| crystal | symmetry | system | theory | remark | formation enthalpy [eV] |
|---|---|---|---|---|---|
| Y2IrNiAl intermetallic | Imm2 | V_Y× center, 30-atom cell, from the pure elements | PBEsol | - | 3.05 |
| indium gallium antimonide InGa6Sb7 | P1 | V_Ga× center (site 3 of 6), 28-atom cell, from the pure elements | r²SCAN | doubtful | 2.41 |
| TiCuAl6 intermetallic | P4/mmm | V_Al× center (next to 8 Al and 4 Cu), 32-atom cell, from the pure elements | PBEsol | - | 0.58 |
| Y8Pt3PSe4 | R-3m | V_Se× center (site 2 of 2), 32-atom cell, from the pure elements | PET-OMAD-S (machine-learned potential) | - | 4.23 |
| Po | R-3m | V_Po× center, 32-atom cell, from the pure elements | TM | doubtful: it includes the strain energy of another functional's geometry | 0.54 |
| InGa5P3As3 | P3m1 | Li_i× center, 36-atom cell, from the pure elements | r²SCAN | - | 0.54 |
| Ga3Al4As2Sb5 | P1 | V_Al× center (site 2 of 4), 28-atom cell, from the pure elements | SevenNet-0 (machine-learned potential) | - | 1.15 |
| In5Al2As7 | P1 | neutral In-on-As antisite (site 6 of 7), 28-atom cell, from the pure elements | r²SCAN | - | 2.62 |